formula & case & theory & remark & equilibrium charge state for EF = E_VBM of a-InGaZn4O7 [e] & charge state of lowest formation energy at the conduction band minimum of amorphous InGaZn4O7 [e] \\
\hline
O interstitial near the amorphous Al2O3/amorphous InGaZn4O7 interface & z = 2.3 Å into a-Al2O3 (z = 0 at interface 2), nearest bonded atoms 3 Al at q = 0 and 3 Al at q = -2 & TASK & one site in one model; shallow levels aren't counted; the defect moves or rebonds away from this site & 0.00 & -2 \\